Computed values

Compound, Symmetry, Case, Method, Remark, Result
rubidium thallium oxide RbTlO2, R-3m, -, PET-OMAD-S (machine-learned potential), -, V/N 16.6 Å3/atom
CN, Pnnm, "ε_[010] = +0.5%, uniaxial", DFT-HSE06, -, distance from carbon to the furthest atom in its first coordination sphere 1.588 Å; average strain perpendicular to the loading direction -0.086 %
Hf3SSe9Sn2, P3m1, -, vdW-DF2, -, conduction-band effective mass 0.55 m₀
ordered TiS0.4Se1.2Te0.4, P3m1, "under biaxial strain of +2% in the (0001) plane, other dimensions fixed", r2SCAN+SOC, -, "near-Fermi-level density of states (DOS, window half-width ≈ 0.4 eV) 0.409 states/eV per atom"
sodium lithium oxide NaLi5O6, Cm, -, DFT-PBEsol, -, V/N 9.4 Å3/atom
copper lead telluride Cu2PbTe3, Imm2, -, PBEsol+D3(BJ), -, "near-Fermi-level density of states (DOS, window half-width ≈ 0.2 eV) 0.576 states/eV per atom"
lithium yttrium chloride LiYCl4, C2/m, "+2% strain along the [010] axis, no transverse cell relaxation", HSE06+D3, -, lowest optical phonon frequency at Γ (imaginary shown as negative) 69.46 cm^-1
VPdGa intermetallic, P-62m, -, LAK, doubtful: it includes the strain energy of another functional's geometry, formation enthalpy -0.26 eV/atom